Calculated properties

Crystal, Case, Functional, Remark, +2/0 transition level above the VBM of bixbyite In2O3 [eV], Transition level below conduction band of bixbyite In2O3 (+2/0) [eV], (+2/0) charge transition level above the VBM of amorphous Al2O3 [eV], Energy from the +2/0 transition level up to the amorphous Al2O3 CBM [eV]
"near-interface V_O, a-Al2O3 on bixbyite In2O3(001)", "1.1 Å deep in the a-Al2O3 layer measured from interface 2, bonded to 3 Al and 1 In", HSE06, one site in one model; one charge is only metastable; a nearby site is lower; a lower state of another sort isn't counted; not converged with the cell's size; a lower structure may be missing; this method missed its lab check, 3.81, -1.21, 3.39, 2.05